r2SCAN run on orthorhombic B19 titanium nickelide finished: density = 6.62 g/cm³, energy above competing phases = 25 meV/atom, cohesive energy = 5.04 eV/atom, states at Fermi level = 0.80 per eV per atom; vs expt.: TiNi (phase not stated): density 6.45 g/cm³ (near-equiatomic alloy)
PBE run on Er2Rh3Si (R-3m), no spin finished: density = 10.81 g/cm³, states at Fermi level = 0.55 per eV per atom
r2SCAN run on SnInLi (P63mc) finished: density = 5.37 g/cm³, cohesive energy = 2.68 eV/atom, states at Fermi level = 0.07 per eV per atom
r²SCAN+U run on Fe3GeO6 (P1) finished: density = 5.52 g/cm³, energy above competing phases = 27 meV/atom